## TaMoCr$_{2}$C$_{2}$ (space group Pm, monoclinic)
OFR2 results
remark: doubtful: it includes the strain energy of another functional's geometry
E$_{form}$: -0.20 eV atom⁻¹

## Ba4SbBiO (space group I4mm)
r2SCAN results
E$_{form}$: -1.76 eV atom⁻¹

## SrS$_{3}$ (space group Aea2, orthorhombic)
LDA results
remark: doubtful: it includes the strain energy of another functional's geometry
E$_{form}$: -1.17 eV atom⁻¹

## Ag$_{3}$Sn (space group Imm2, orthorhombic)
WC results
E$_{form}$: 0.01 eV atom⁻¹
experimental value: Ag3Sn (Pmmn): formation enthalpy = -16.8 kJ/mol (298 K)